First-principles data

[PBE0-D3(BJ)//ωB97X-D3(BJ)] the gas-phase dissociation Mg(EtCp)F → MgF + EtCp (remark: not checked against measurements): bond strength (BDE, 0 K) = 3.33 eV
[PBE0-D3(BJ)//ωB97X-D3(BJ)] gas-phase reaction Sb(C(CH3)3)Cl₂ → SbCl₂ + C(CH3)3 (remark: not checked against measurements): bond strength (BDE, 0 K) = 2.13 eV
[r2SCAN-D4//ωB97X-D3(BJ)] the gas-phase dissociation Hf(SiCl3)(NMe2)3 → Hf(NMe2)3 + SiCl3 (remark: not checked against measurements): bond strength (BDE, 0 K) = 3.34 eV
[ωB97M-V//ωB97X-D3(BJ)] gas-phase dissociation TiH(iPr)3 → TiH(iPr)2 + iPr (remark: not checked against measurements): bond strength (BDE, 0 K) = 2.25 eV